Rb2HfBr4Cl2 (C2/m) by r²SCAN+rVV10 → electron occupation of the 4p subshell per rubidium atom 6.0, VBM-referenced center of mass of the occupied Rb 4p partial DOS -9.21 eV, electron occupation of the 5d subshell per hafnium atom 2.5, electron occupation of the 4p subshell per bromine atom 5.5, VBM-referenced center of mass of the occupied Br 4p partial DOS -1.39 eV, electron occupation of the 3p subshell per chlorine atom 5.5